r²SCAN+U gives Pu2NCl3 in Iba2, #45 an average Bader charge of Pu of 1.96 e, an average Bader charge of N of -1.65 e and an average Bader charge of Cl of -0.76 e.
DFT-r2SCAN gives SrAl3CmO7 in Cmm2, #35 a ΔHf of -3.4 eV/atom.
DFT-r2SCAN predicts that Ir3Rh3Sc2B4 in P2/m, #10 has a Bader volume averaged over Sc sites of 11.4 Å3, a Bader volume averaged over Rh sites of 16.0 Å3, a Bader volume averaged over Ir sites of 18.0 Å3 and a Bader volume averaged over B sites of 6.8 Å3.
r²SCAN+U predicts that V3RbFr2F12 in R-3, #148 has a shortest V–F bond length of 1.88 Å, a shortest Rb–F bond length of 2.77 Å and a shortest Fr–F bond length of 3.03 Å.